Calculated properties

formula, symmetry, system, theory, remark, result
PtNi3Al4, No. 123, -, r2SCAN+rVV10, -, density of states within about 0.2 eV of the Fermi level 0.379 states/eV per atom
RbWAs2F, P4/mmm, -, PBEsol, -, density of states within about 0.2 eV of the Fermi level 0.576 states/eV per atom
B1 zinc telluride, -, -, WC, -, density of states within about 0.2 eV of the Fermi level 0.490 states/eV per atom; mean Fermi velocity 6.746 10⁵ m/s
tetragonal WSi2, I4/mmm, -, LAK, -, density of states within about 0.2 eV of the Fermi level 0.064 states/eV per atom
PbPdCo2O4, No. 10, -, RPBE, doubtful, density of states within about 0.2 eV of the Fermi level 0.277 states/eV per atom
TiVSi2, No. 47, +2.4% shear strain between [100] and [010], PBE, -, density of states within about 0.2 eV of the Fermi level 0.725 states/eV per atom; mean Fermi velocity 3.720 10⁵ m/s; energy relative to the unstrained cell 4.193 meV/atom; shear stress 4.084 GPa
MoZr4N5, C2/m, on the lattice of HfZr4N5, LDA (VWN), -, density of states within about 0.2 eV of the Fermi level 0.461 states/eV per atom
BiVS4, P-6m2, +1.2% uniaxial strain along [1-100], PBE+D3(BJ), -, "density of states within about 0.2 eV of the Fermi level 0.725 states/eV per atom; spin polarisation near the Fermi level -19.49 %; largest spin moment on one atom 0.781 μB; energy relative to the unstrained cell 0.721 meV/atom; uniaxial stress, positive in tension 0.978 GPa"